Computed values

ordered MgSe0.5S0.5 (#156) by r2SCAN meta-GGA => mean Mg on-site force constant 103 N/m, mean Se on-site force constant 119 N/m, mean S on-site force constant 117 N/m